LiBaScAs2 [I-4m2] by HSE06 -> theoretical smallest valence-to-conduction band gap at the same k-point 1.557 eV, hole conductivity effective mass (directional harmonic mean) 0.555 m_0
PdSn2 [Fm-3m] by PBEsol (remark: without LO-TO splitting) -> ω_max(Γ) 142 cm^-1
AgZnVSO3 [P1] by PBEsol -> unit cell dimension a 4.985 Å, lattice parameter b 5.258 Å, mass per unit volume 4.393 g/cc, ⟨dNN⟩ 1.906 Å
Rb2KTeH [P4/mmm], +3% uniaxial strain along [100], other dimensions held by DD-PBE0 -> theoretical smallest valence-to-conduction band gap at the same k-point 4.195 eV